crystal & space group & system & functional & result \\
\hline
CdHgSe2 & Cm & +1.5% biaxial strain in the (001) plane, other dimensions held & Stillinger-Weber (force field) & lowest optical phonon at the zone centre (negative if imaginary) 53.13 cm⁻¹ \\
Ga3GeCN3 & Pm & - & r2SCAN meta-GGA & shortest distance from N to its first shell of neighbours 1.903 Å; longest distance from N to its first shell of neighbours 1.981 Å \\